DFT results

gaseous BMe2(OAc), name: (acetato)dimethylborane by binary-encounter-Bethe (BEB) theory on Hartree-Fock orbitals with an ωB97M-V threshold (remark: not checked against measurements) -> total EI cross section (12 eV) 0.146 Å², total EI cross section (15 eV) 0.885 Å², total EI cross section (20 eV) 3.62 Å², total EI cross section (30 eV) 8.31 Å², total EI cross section (50 eV) 12.7 Å², total EI cross section (70 eV) 13.9 Å²
gaseous TaMeCl4, name: tetrachloro(methyl)tantalum by binary-encounter-Bethe (BEB) theory on Hartree-Fock orbitals with an ωB97M-V threshold (remark: not checked against measurements; Hartree-Fock's electronic state may differ from DFT's) -> total EI cross section (12 eV) 0.118 Å², total EI cross section (15 eV) 1.58 Å², total EI cross section (20 eV) 6.16 Å², total EI cross section (30 eV) 12.3 Å², total EI cross section (50 eV) 17.3 Å², total EI cross section (70 eV) 18.3 Å²
gaseous GeBr3I, name: tribromoiodogermane by binary-encounter-Bethe (BEB) theory on Hartree-Fock orbitals with an ωB97M-V threshold (remark: not checked against measurements) -> total EI cross section (12 eV) 0.913 Å², total EI cross section (15 eV) 4.12 Å², total EI cross section (20 eV) 9.29 Å², total EI cross section (30 eV) 15.2 Å², total EI cross section (50 eV) 19.1 Å², total EI cross section (70 eV) 19.1 Å²
gaseous GaCl3(NHMe2), name: trichloro(dimethylamine)gallium by binary-encounter-Bethe (BEB) theory on Hartree-Fock orbitals with an ωB97M-V threshold (remark: not checked against measurements) -> total EI cross section (12 eV) 0.136 Å², total EI cross section (15 eV) 2.09 Å², total EI cross section (20 eV) 6.30 Å², total EI cross section (30 eV) 12.5 Å², total EI cross section (50 eV) 17.7 Å², total EI cross section (70 eV) 18.9 Å²
gaseous GaCl3(C2H4), name: trichloro(ethylene)gallium by binary-encounter-Bethe (BEB) theory on Hartree-Fock orbitals with an ωB97M-V threshold (remark: not checked against measurements) -> total EI cross section (12 eV) 0.0852 Å², total EI cross section (15 eV) 1.74 Å², total EI cross section (20 eV) 5.53 Å², total EI cross section (30 eV) 10.8 Å², total EI cross section (50 eV) 15.3 Å², total EI cross section (70 eV) 16.3 Å²
gaseous AlCl2(OSiMe3), name: dichloro(trimethylsiloxo)aluminium by binary-encounter-Bethe (BEB) theory on Hartree-Fock orbitals with an ωB97M-V threshold (remark: not checked against measurements) -> total EI cross section (12 eV) 0.376 Å², total EI cross section (15 eV) 1.93 Å², total EI cross section (20 eV) 6.99 Å², total EI cross section (30 eV) 14.1 Å², total EI cross section (50 eV) 19.9 Å², total EI cross section (70 eV) 21.1 Å²
gaseous MnBr2, name: manganese dibromide by binary-encounter-Bethe (BEB) theory on Hartree-Fock orbitals with an ωB97M-V threshold (remark: not checked against measurements; its ionization threshold is unsure; Hartree-Fock's electronic state may differ from DFT's) -> total EI cross section (12 eV) 0.468 Å², total EI cross section (15 eV) 2.54 Å², total EI cross section (20 eV) 5.40 Å², total EI cross section (30 eV) 8.70 Å², total EI cross section (50 eV) 10.9 Å², total EI cross section (70 eV) 11.1 Å²
gaseous BMe2Br, name: bromodimethylborane by binary-encounter-Bethe (BEB) theory on Hartree-Fock orbitals with an ωB97M-V threshold (remark: not checked against measurements) -> total EI cross section (12 eV) 0.372 Å², total EI cross section (15 eV) 1.55 Å², total EI cross section (20 eV) 4.33 Å², total EI cross section (30 eV) 8.12 Å², total EI cross section (50 eV) 11.1 Å², total EI cross section (70 eV) 11.5 Å²